LAK on r2SCAN geometries predicts that an O atom (bonded to 3 In and 1 Ga; 2.95 Å from the defect) at an O vacancy (charge 0; the missing O was bonded to 1 In, 1 Ga and 1 Zn; nearest metals Zn at 1.3 Å, Ga at 2.0 Å, In at 2.4 Å, Ga at 3.2 Å and Ga at 3.5 Å) in amorphous InGaZnO4 (cooled at 270 K/ps) (remark: such values missed their lab check; a learned potential made the glass) has a quadrupole coupling C_Q of ¹⁷O of -2.03 MHz.